DFT results

[TPSSh] tetragonal barium molybdate: calculated direct band gap = 5.106 eV; vs measured: optical gap 4.47 eV (scheelite, powder, ball-milled 30 min at 850 rpm, crystallite size 27 nm, UV-Vis absorption)
[PBEsol] hexagonal IrGe (P6₃/mmc): C13 = 152.9 GPa, C33 = 439.9 GPa, C44 = 121.3 GPa, polycrystalline Poisson's ratio ν (Hill average) = 0.346, longitudinal wave velocity of the polycrystalline aggregate = 4.719 km s⁻¹, aggregate shear-wave velocity V_S = 2.291 km s⁻¹
[LDA] cubic Ni₇Cu (Fm-3m): calculated energy band gap = 0.00 eV
[r²SCAN] anti-ThCr2Si2-type La₂BiO₂, (001)-plane biaxial strain: +1.6%, cell clamped out of plane: DOS within ~0.2 eV of E_F = 0.160 states/eV per atom, strain energy E_s = 6.214 meV atom⁻¹, average of the two in-plane principal stresses (tension taken as positive) = 2.520 GPa
[PET-OMat-S+D3(BJ) (machine-learned potential)] Ga3PSb2 (P3m1): lowest ω_opt(Γ) (< 0 if imaginary) = 28.16 1/cm
[r²SCAN] AlAsO4 (Cmcm): lowest ω_opt(Γ) (< 0 if imaginary) = 173.0 1/cm, direction-averaged lattice contribution to the thermal conductivity at room temperature = 17.73 W/(m K), isotropic average of the lattice thermal conductivity tensor at room temperature in the absence of isotopic disorder = 17.75 W/(m K)
[PBEsol] monoclinic K₂HgSiSSe₃ (Cm): V/N = 27.8 A^3/atom
[MS1] monoclinic CaSn₂O₅ (C2/c): average electron effective mass = 0.31 m_e
[BLYP] tetragonal SrNi₂In₂ (I4/mmm): V/N = 22.3 A^3/atom
[PET-MAD-S 1.6 (machine-learned potential)] hexagonal LaAl₃C₃ (P6₃/mmc) (remark: without LO-TO splitting): highest optical phonon frequency at Γ = 772 1/cm
[SevenNet-0 (machine-learned potential)] orthorhombic La₃As₂S (Immm): enthalpy of formation = -1.80 eV atom⁻¹
[r2SCAN+D4] cubic zinc peroxide, (110) plane strained biaxially by +1%: lowest ω_opt(Γ) (< 0 if imaginary) = 129.9 1/cm, average high-frequency dielectric constant = 3.796, long-wavelength index of refraction (isotropic average) = 1.948
[HSE06] tetragonal WRh₂Al (P4/mmm): DOS within ~0.2 eV of E_F = 0.173 states/eV per atom, avg. Fermi velocity v_F = 10.39 10⁵ m/s
[SOGGA11] tetragonal W₂SnP (P4mm): V/N = 17.1 A^3/atom
[CAM-B3LYP+SOC] tetragonal CsAgPo (P4/nmm), (001) plane strained biaxially by +2%: calculated energy band gap = 2.41 eV
[PBEsol] monoclinic InSeO₃F (P2₁/m): static dielectric constant ε_0 = 8.7
[MS-PBEl] cubic MgZr₃As (Pm-3m): calculated energy band gap = 0.00 eV
[rVV10] trigonal Na₂ThBr₆ (P-31m): lowest ω_opt(Γ) (< 0 if imaginary) = 25.00 1/cm
[SevenNet-0 (machine-learned potential)] trigonal Hf₂Nb₃N₄ (P-3m1) (remark: without LO-TO splitting): highest optical phonon frequency at Γ = 448 1/cm
[PET-MAD-S 1.6+D3(BJ) (machine-learned potential)] tetragonal Zn₃SeTe₂ (I-4m2): Hill-averaged shear modulus G_H = 26.64 GPa, aggregate Young's modulus Y (VRH) = 68.43 GPa, C11 = 93.83 GPa, C12 = 23.05 GPa, C13 = 41.84 GPa, C33 = 75.22 GPa
[HSE06] rhombohedral InAl₄AsSb₄ (R3m): calculated direct band gap = 0.541 eV
[PBEsol] trigonal Mg₂Rh (P-3m1): K_0 = 88 GPa
[PBEsol] tetragonal ordered In₀.₅Ga₀.₅Ni (P4/mmm): K_0 = 151 GPa
[OFR2] Ca2AuSn (P4/mmm): enthalpy of formation = -0.72 eV atom⁻¹
[optPBE-vdW] orthorhombic Nb₅Pd (Cmmm), (010) plane strained biaxially by -2%: DOS within ~0.2 eV of E_F = 0.927 states/eV per atom, strain energy E_s = 12.07 meV atom⁻¹, average of the two in-plane principal stresses (tension taken as positive) = -5.080 GPa
[r2SCAN0] rhombohedral SrB₂PtO₆ (R-3): calculated energy band gap = 5.11 eV
[HSE06] Pd (Fm-3m), +1.6% biaxial strain in the (110) plane: DOS within ~0.2 eV of E_F = 1.444 states/eV per atom, avg. Fermi velocity v_F = 3.899 10⁵ m/s, strain energy E_s = 3.600 meV atom⁻¹, average of the two in-plane principal stresses (tension taken as positive) = 2.433 GPa
[r²SCAN] hexagonal Ag₄CuAl₅ (P-6m2): ab-plane electron-phonon resistivity at room temperature = 9.443 uOhm cm, c-axis ρ_e-ph at room temperature = 9.049 uOhm cm, electron-phonon coupling strength λ = 0.315, electronic mean free path at room temperature = 17.40 nm
[r2SCAN+rVV10] trigonal Sn₃SSe₂Te₃ (P3m1) (remark: doubtful: it relaxed to a cell whose proportions differ from the given one's by over 8%): calculated energy band gap = 0.00 eV
[LDA] hexagonal KInO₂ (P6₃/mmc), (11-20) plane strained biaxially by -1%: calculated energy band gap = 2.40 eV
[r²SCAN] orthorhombic MnCoNi₄ (Pmm2), at 20 GPa (remark: without LO-TO splitting): highest optical phonon frequency at Γ = 328 1/cm
[PBEsol] triclinic In₂AlGaSe₄ (P1) (remark: doubtful): average high-frequency dielectric constant = 11.97, long-wavelength index of refraction (isotropic average) = 3.460